Computed values

MACE-MPA-0 (machine-learned potential) predicts that anatase TiO2 (I4_1/amd) (under biaxial strain of +2.4% in the (001) plane, other dimensions fixed) has an E_strained − E_unstrained of 17.80 meV per atom and a mean in-plane stress σ∥ (positive = tensile) of 9.446 GPa.